Calculated properties

Calculations on a substitutional La impurity at the Zr site (LaZr) in NZr [Fm-3m, No. 225] (chemical potentials bounded by the elemental phases or spontaneous vacancy formation, competing compounds not considered) with r2SCAN meta-GGA (remark: not checked against measurements) yield a La impurity formation energy in the Zr-rich limit, referenced to bulk La of 1.63 eV and a La impurity formation energy in the N-rich limit, referenced to bulk La of -0.59 eV.